formula & case & method & remark & thermodynamic threshold (T = 0 K) [eV] \\
\hline
gas-phase dissociative ionization e⁻ + CuCp(C2Me2) → CuCp⁺ + MeC≡CMe + 2 e⁻ & C2Me2: 2-butyne & r2SCAN-D4//ωB97X-D3(BJ) & not checked against measurements & 9.48 \\
gas-phase dissociative ionization e⁻ + V(OiPr) → V + OiPr⁺ (rearranged) + 2 e⁻ & - & CCSD(T)//ωB97X-D3(BJ) & not checked against measurements; a ground state's spin is unsure & 9.66 \\